First-principles data

At the r2SCAN+rVV10 level, Fm-3m Al(110) on P-3m1 ZrTe2(0001) shows an interface separation energy of 0.588 J/m², a shortest interfacial contact distance of 2.77 Å and a ΔΦ (Al relative to ZrTe2) of -0.888 eV.
At the r2SCAN+rVV10 level, the ZnSe(110)/InPO4(112) interface shows an interface separation energy of 0.386 J/m², a shortest interfacial contact distance of 1.97 Å and an interface dipole potential step ΔV of -0.391 eV.
At the r2SCAN+rVV10 level, the ZnTe(110)/BaCu2Se2(001) interface shows an interface separation energy of 0.541 J/m², a shortest interfacial contact distance of 2.50 Å and an interface dipole potential step ΔV of -0.682 eV.
At the r2SCAN+rVV10 level, the MgGeN2(100)/CaMg2N2(10-11) interface shows an interface separation energy of 1.27 J/m², a shortest interfacial contact distance of 1.99 Å and an interface dipole potential step ΔV of 1.64 eV.
According to r2SCAN+rVV10, the CuAlS2(110)/cubic LaAlO3(110) interface has an interface separation energy of 1.55 J/m², a shortest interfacial contact distance of 1.77 Å and an interface dipole potential step ΔV of 1.81 eV.
According to r2SCAN+rVV10, Pnma PdSi(011) on Fm-3m NaBr(100) (remark: this method failed a lab check: work of separation) has an interface separation energy of 0.337 J/m².
According to r2SCAN+rVV10, 2L-PdI2O6 has a separation work of 0.784 J/m², an interfacial shear stiffness of 76.5 GPa/nm and an interlayer gap between outermost atomic planes of 1.05 Å.
According to r2SCAN+rVV10, Nb(110) on Sr2TiO4(001) (K2NiF4 structure) (remark: this method failed a lab check: a work of adhesion's change between two substrates) has a work of interfacial separation per unit area of 1.37 J/m², a W_ad (capped at 2γ_metal) of 1.37 J/m² and a θ_c of 117 degrees.
According to r2SCAN+rVV10, the ZnO(10-10)/AlNbO4(001) interface has an interface separation energy of 1.12 J/m², a shortest interfacial contact distance of 1.96 Å and an interface dipole potential step ΔV of -0.0418 eV.
At the r2SCAN+rVV10 level, the BeSe(110)/hexagonal GaN(11-20) interface shows an interface separation energy of 0.849 J/m², a shortest interfacial contact distance of 1.59 Å and an interface dipole potential step ΔV of 1.05 eV.
At the r2SCAN+rVV10 level, the Ta2N(0001)/AlGaN2(010) [wurtzite (10-10)] interface, coincidence cell 2 (remark: this method failed a lab check: work of separation) shows an interface separation energy of 4.19 J/m².
According to r2SCAN+rVV10, the AlAs(110)/cubic GaN(110) interface has an interface separation energy of 1.75 J/m², a shortest interfacial contact distance of 1.85 Å and an interface dipole potential step ΔV of 0.180 eV.
At the r2SCAN+rVV10 level, the ZnF2(101)/BaSiO3(001) interface shows an interface separation energy of 1.06 J/m², a shortest interfacial contact distance of 1.99 Å and an interface dipole potential step ΔV of 2.68 eV.
At the r2SCAN+rVV10 level, the MgF2(100)/MgSe2(100) interface shows an interface separation energy of 0.712 J/m², a shortest interfacial contact distance of 2.04 Å and an interface dipole potential step ΔV of -0.181 eV.
At the r2SCAN+rVV10 level, Fm-3m NaI(110) on F-43m BP(110), fit 2 shows an interface separation energy of 0.449 J/m², a shortest interfacial contact distance of 2.49 Å and an interface dipole potential step ΔV of -1.48 eV.
According to r2SCAN+rVV10, the SrMoO4(001)/Ge(100) interface has an interface separation energy of 0.665 J/m², a shortest interfacial contact distance of 1.99 Å and an interface dipole potential step ΔV of -1.28 eV.